First-principles data

bare Co(0001) surface, surface Co atom (bonded to 2 H and 9 Co; 0.1 Å above the adsorbate-free surface's top heavy atom) beside reacted Si2H6 (split into H4Si2 (on Co) and 2 × H (on Co)), coverage 1.19 per nm² | r2SCAN on r2SCAN+rVV10 geometries (remark: other products may be lower) | net Bader charge of the cobalt atom in the ground state: 0.16 e | final-state partial charge on Co from Bader analysis, including the charge of the core hole: 0.01 e | site-resolved Co spin moment in the electronic ground state: 1.82 μ_B | spin magnetic moment localised on the cobalt site with the core-level vacancy present: 0.40 μ_B
added Co atom in a-GeSe<sub>2</sub>, charge 0, mean over cells | r2SCAN (remark: a learned potential made the glass; charge or spin leaves the guest in some cells; an electronic state is unsure) | Q<sub>Bader</sub>(Co) at the saddle point of the migration path: 0.62 e | total magnetisation at the diffusion saddle point: 2.3 μ_B | nearest-neighbor distance of Co at the transition state of migration: 2.32 Å | host strain energy at the saddle point of the hop: 1.45 eV
adsorbate-free CoSi<sub>2</sub>(111) cut to expose an intact Si-Co-Si sandwich layer, surface Co atom (bonded to 7 Si, and to Zr of the adsorbate; 0.6 Å below the adsorbate-free surface's top heavy atom; one of 3 alike) beside intact adsorbed Zr(NEtMe)4, coverage 0.91 per nm² | r2SCAN on r2SCAN+rVV10 geometries | net Bader charge of the cobalt atom in the ground state: -1.14 e | final-state partial charge on Co from Bader analysis, including the charge of the core hole: -0.86 e
niobium diboride (P6/mmm), Co<sub>B</sub> | r2SCAN | Co Bader charge: -0.83 e | Co site moment, m(Co): 0.0 μ_B | defect relaxation volume: 6.4 Å3 | nearest Co–B separation: 1.89 Å
an extra Co atom in amorphous HfO2, charge +2, mean over cells' lowest sites | r2SCAN (remark: a learned potential made the glass) | q<sub>Bader</sub>(Co): 1.31 e | net spin moment: 3 μ_B
NiSi (Pnma), Co migration by the vacancy mechanism, on Si's site, paired with a vacancy of Si, axes b < a < c | r2SCAN | q<sub>Bader</sub>(Co) at the transition state: 0.12 e | Co magnetic moment at the saddle point: 1.74 μ_B | relaxation volume ΔV<sub>rel</sub> at the transition state: -0.7 Å3 | minimum Co-Si distance at the transition state: 2.26 Å | minimum Co-Ni distance at the transition state: 2.32 Å
tantalum heminitride (P-31m), Co diffusion by exchange with a vacancy, on Ta's site, paired with a vacancy of Ta | r2SCAN | Bader charge of Co in the lowest-energy configuration: 0.21 e | magnetic moment of Co in the lowest-energy state: 1.64 μ_B | relaxation volume Ω<sub>rel</sub> of the lowest-energy state: -8.0 Å3 | minimum Co-N distance in the ground state: 2.04 Å
individual Co atom on a free-standing 1H-MoSe<sub>2</sub> monolayer in which O occupies one Se site of the upper Se plane, where it lands from above | r2SCAN+rVV10 | q<sub>Bader</sub>(Co): 0.52 e | Hirshfeld atomic spin moment, Co: 2.30 μ_B | net spin moment: 3 μ_B | closest Co–O distance: 1.97 Å | closest Co–Se distance: 2.39 Å | closest Co–Mo distance: 2.62 Å